DFT results

At the r2SCAN+U shifted to the HSE06 gap level, BaYbFe4O7 (space group P21) shows a refractive index n (λ → ∞) of 2.13, a high-frequency dielectric constant ε∞ of 4.53, a RI at 589 nm of 2.85, a long-wavelength refractive-index anisotropy of 0.237, a Δn(589 nm) of 1.032 and an optical absorption edge at 1 μm⁻¹ (direct transitions only) of 2.25 eV.

According to r2SCAN shifted to the HSE06 gap, YAuSnS3 (space group Pnma) has a refractive index n (λ → ∞) of 3.03, a high-frequency dielectric constant ε∞ of 9.21, a RI at 589 nm of 3.79, a long-wavelength refractive-index anisotropy of 0.107, a Δn(589 nm) of 0.672 and an optical absorption edge at 1 μm⁻¹ (direct transitions only) of 1.78 eV.

At the r2SCAN shifted to the HSE06 gap level, PmGdV2O8 (space group I-4m2) shows a refractive index n (λ → ∞) of 2.03, a high-frequency dielectric constant ε∞ of 4.12, a RI at 589 nm of 2.08, a long-wavelength refractive-index anisotropy of 0.163, a Δn(589 nm) of 0.177 and a constringence of 28.

At the r2SCAN shifted to the HSE06 gap level, Cd4GeS6 (space group Cc) shows a refractive index n (λ → ∞) of 2.34, a high-frequency dielectric constant ε∞ of 5.48, a RI at 589 nm of 2.48, a long-wavelength refractive-index anisotropy of 0.018, a Δn(589 nm) of 0.020 and an optical absorption edge at 1 μm⁻¹ (direct transitions only) of 2.61 eV.

At the r2SCAN+U shifted to the HSE06 gap level, K2Ni(CO3)(PO4) (space group P21/m) shows a refractive index n (λ → ∞) of 1.88, a high-frequency dielectric constant ε∞ of 3.53, a RI at 589 nm of 2.49, a long-wavelength refractive-index anisotropy of 0.485, a Δn(589 nm) of 1.582 and an optical absorption edge at 1 μm⁻¹ (direct transitions only) of 1.50 eV.

According to r2SCAN+rVV10 shifted to the HSE06 gap, C13H14O5 (space group P21) has a refractive index n (λ → ∞) of 1.66, a high-frequency dielectric constant ε∞ of 2.77, a RI at 589 nm of 1.69, a long-wavelength refractive-index anisotropy of 0.045, a Δn(589 nm) of 0.052 and a constringence of 42.

According to r2SCAN shifted to the HSE06 gap, Ca8H2As4O (space group I4/mmm) has a refractive index n (λ → ∞) of 2.66, a high-frequency dielectric constant ε∞ of 7.09, a RI at 589 nm of 3.08, a long-wavelength refractive-index anisotropy of 0.038, a Δn(589 nm) of 0.196 and an optical absorption edge at 1 μm⁻¹ (direct transitions only) of 2.20 eV.

At the r2SCAN shifted to the HSE06 gap level, AmOF (space group R-3m) shows a refractive index n (λ → ∞) of 1.90, a high-frequency dielectric constant ε∞ of 3.62, a RI at 589 nm of 1.94, a long-wavelength refractive-index anisotropy of 0.039, a Δn(589 nm) of 0.054 and a constringence of 31.

According to r2SCAN+rVV10 shifted to the HSE06 gap, H4B2O4 (space group P21/c) has a refractive index n (λ → ∞) of 1.56, a high-frequency dielectric constant ε∞ of 2.44, a RI at 589 nm of 1.57, a long-wavelength refractive-index anisotropy of 0.139, a Δn(589 nm) of 0.139 and a constringence of 63.

At the r2SCAN shifted to the HSE06 gap level, AuF4 (space group Fdd2) shows a refractive index n (λ → ∞) of 2.16, a high-frequency dielectric constant ε∞ of 4.67, a RI at 589 nm of 3.19, a long-wavelength refractive-index anisotropy of 0.220, a Δn(589 nm) of 0.932 and an optical absorption edge at 1 μm⁻¹ (direct transitions only) of 2.09 eV.

According to r2SCAN+rVV10 shifted to the HSE06 gap, MgHgCd2S4 (space group I-42m) has a refractive index n (λ → ∞) of 2.31, a high-frequency dielectric constant ε∞ of 5.33, a RI at 589 nm of 2.52, a long-wavelength refractive-index anisotropy of 0.008, a Δn(589 nm) of 0.001 and an optical absorption edge at 1 μm⁻¹ (direct transitions only) of 2.25 eV.

According to r2SCAN+rVV10 shifted to the HSE06 gap, KMnAuS2 (space group Cmme) has a refractive index n (λ → ∞) of 2.44, a high-frequency dielectric constant ε∞ of 5.94, a RI at 589 nm of 2.68, a long-wavelength refractive-index anisotropy of 0.242, a Δn(589 nm) of 0.443 and an optical absorption edge at 1 μm⁻¹ (direct transitions only) of 2.59 eV.

According to r2SCAN+rVV10 shifted to the HSE06 gap, C10H11NO8Zn (space group P21) has a refractive index n (λ → ∞) of 1.77, a high-frequency dielectric constant ε∞ of 3.13, a RI at 589 nm of 1.82, a long-wavelength refractive-index anisotropy of 0.138, a Δn(589 nm) of 0.164 and a constringence of 21.

According to r2SCAN shifted to the HSE06 gap, Sr2Ru3O8 (space group C2/m) has a refractive index n (λ → ∞) of 2.42, a high-frequency dielectric constant ε∞ of 5.83, a RI at 589 nm of 3.01, a long-wavelength refractive-index anisotropy of 0.523, a Δn(589 nm) of 1.411 and an optical absorption edge at 1 μm⁻¹ (direct transitions only) of 1.98 eV.

According to r2SCAN+rVV10 shifted to the HSE06 gap, PbEr2Se4 (space group Pnma) has a refractive index n (λ → ∞) of 2.82, a high-frequency dielectric constant ε∞ of 7.95, a RI at 589 nm of 3.10, a long-wavelength refractive-index anisotropy of 0.027, a Δn(589 nm) of 0.023 and an optical absorption edge at 1 μm⁻¹ (direct transitions only) of 3.04 eV.

According to r2SCAN+rVV10 shifted to the HSE06 gap, C14H12BrClN2O4 (space group P21) has a refractive index n (λ → ∞) of 1.75, a high-frequency dielectric constant ε∞ of 3.05, a RI at 589 nm of 1.79, a long-wavelength refractive-index anisotropy of 0.046, a Δn(589 nm) of 0.054 and a constringence of 25.

According to r2SCAN shifted to the HSE06 gap + spin-orbit coupling, AgPbBiCl6 (space group P-31c) has a refractive index n (λ → ∞) of 2.14, a high-frequency dielectric constant ε∞ of 4.57, a RI at 589 nm of 2.29, a long-wavelength refractive-index anisotropy of 0.013, a Δn(589 nm) of 0.011 and an optical absorption edge at 1 μm⁻¹ (direct transitions only) of 2.68 eV.

According to r2SCAN shifted to the HSE06 gap, Th(SeO3)(SeO4) (space group P21/c) has a refractive index n (λ → ∞) of 1.84, a high-frequency dielectric constant ε∞ of 3.39, a RI at 589 nm of 1.87, a long-wavelength refractive-index anisotropy of 0.038, a Δn(589 nm) of 0.041 and a constringence of 43.

According to r2SCAN+U+rVV10 shifted to the HSE06 gap, Tl2MoI2Cl4 (space group C2/m) has a refractive index n (λ → ∞) of 2.30, a high-frequency dielectric constant ε∞ of 5.30, a RI at 589 nm of 2.42, a long-wavelength refractive-index anisotropy of 0.089, a Δn(589 nm) of 0.108 and an optical absorption edge at 1 μm⁻¹ (direct transitions only) of 1.60 eV.

At the r2SCAN+rVV10 shifted to the HSE06 gap level, K2NpTe3 (space group C2/m) shows a refractive index n (λ → ∞) of 2.51, a high-frequency dielectric constant ε∞ of 6.28, a RI at 589 nm of 3.16, a long-wavelength refractive-index anisotropy of 0.219, a Δn(589 nm) of 0.887 and an optical absorption edge at 1 μm⁻¹ (direct transitions only) of 1.81 eV.

At the r2SCAN+U shifted to the HSE06 gap level, ZnVP2O7 (space group P21/c) shows a refractive index n (λ → ∞) of 1.71, a high-frequency dielectric constant ε∞ of 2.92, a RI at 589 nm of 1.73, a long-wavelength refractive-index anisotropy of 0.034, a Δn(589 nm) of 0.036 and a constringence of 61.

According to r2SCAN shifted to the HSE06 gap, InSbO4 (space group Cmmm) has a refractive index n (λ → ∞) of 1.95, a high-frequency dielectric constant ε∞ of 3.81, a RI at 589 nm of 2.00, a long-wavelength refractive-index anisotropy of 0.107, a Δn(589 nm) of 0.101 and an optical absorption edge at 1 μm⁻¹ (direct transitions only) of 3.26 eV.

At the r2SCAN+U shifted to the HSE06 gap level, weberite-type Ag2MgFeF7 shows a refractive index n (λ → ∞) of 1.60, a high-frequency dielectric constant ε∞ of 2.56, a RI at 589 nm of 1.63, a long-wavelength refractive-index anisotropy of 0.020, a Δn(589 nm) of 0.032 and a constringence of 25.

At the r2SCAN+U+rVV10 shifted to the HSE06 gap level, K2Mn3Cl8 (space group C2/m) shows a refractive index n (λ → ∞) of 1.68, a high-frequency dielectric constant ε∞ of 2.83, a RI at 589 nm of 1.71, a long-wavelength refractive-index anisotropy of 0.012, a Δn(589 nm) of 0.014 and a constringence of 43.

At the r2SCAN shifted to the HSE06 gap level, RbCO3 (space group C2/c) shows a refractive index n (λ → ∞) of 1.56, a high-frequency dielectric constant ε∞ of 2.42, a RI at 589 nm of 1.57, a long-wavelength refractive-index anisotropy of 0.234, a Δn(589 nm) of 0.249 and a constringence of 62.

According to r2SCAN+rVV10 shifted to the HSE06 gap, Rb3Ac2ScS6 (space group C2/m) has a refractive index n (λ → ∞) of 2.12, a high-frequency dielectric constant ε∞ of 4.50, a RI at 589 nm of 2.22, a long-wavelength refractive-index anisotropy of 0.094, a Δn(589 nm) of 0.120 and a constringence of 15.

At the r2SCAN+rVV10 shifted to the HSE06 gap level, MgPaI6 (space group C2/m) shows a refractive index n (λ → ∞) of 2.02, a high-frequency dielectric constant ε∞ of 4.06, a RI at 589 nm of 2.08, a long-wavelength refractive-index anisotropy of 0.070, a Δn(589 nm) of 0.084 and a constringence of 23.

According to r2SCAN+rVV10 shifted to the HSE06 gap, Ba6SbP3 (space group P21/m) has a refractive index n (λ → ∞) of 2.77, a high-frequency dielectric constant ε∞ of 7.66, a RI at 589 nm of 3.38, a long-wavelength refractive-index anisotropy of 0.042, a Δn(589 nm) of 0.492 and an optical absorption edge at 1 μm⁻¹ (direct transitions only) of 1.14 eV.

According to r2SCAN+U shifted to the HSE06 gap, Ba2FeGe2O7 (space group P-421m) has a refractive index n (λ → ∞) of 1.78, a high-frequency dielectric constant ε∞ of 3.16, a RI at 589 nm of 1.81, a long-wavelength refractive-index anisotropy of 0.027, a Δn(589 nm) of 0.026 and an optical absorption edge at 1 μm⁻¹ (direct transitions only) of 3.87 eV.

According to r2SCAN+rVV10 shifted to the HSE06 gap, C11H13NO4 (space group P-1) has a refractive index n (λ → ∞) of 1.74, a high-frequency dielectric constant ε∞ of 3.03, a RI at 589 nm of 1.79, a long-wavelength refractive-index anisotropy of 0.354, a Δn(589 nm) of 0.411 and a constringence of 20.

According to r2SCAN+rVV10 shifted to the HSE06 gap, AgPb2IBr4 (space group C2/m) has a refractive index n (λ → ∞) of 2.44, a high-frequency dielectric constant ε∞ of 5.95, a RI at 589 nm of 2.61, a long-wavelength refractive-index anisotropy of 0.191, a Δn(589 nm) of 0.235 and a constringence of 11.

According to r2SCAN+rVV10 shifted to the HSE06 gap, C10H8O6Zn (space group C2/c) has a refractive index n (λ → ∞) of 1.75, a high-frequency dielectric constant ε∞ of 3.06, a RI at 589 nm of 1.81, a long-wavelength refractive-index anisotropy of 0.266, a Δn(589 nm) of 0.294 and a constringence of 13.